Compound & Symmetry & Theory & Larger of the electron and hole Fröhlich coupling constants, using r2SCAN phonons \\
\hline
CaZn2P2 & P-3m1 & r²SCAN's bands and phonons, by Fröhlich's formula & 0.6 \\
zircon-type ScAsO$_{4}$ & - & r²SCAN's bands and phonons, by Fröhlich's formula & 4.3 \\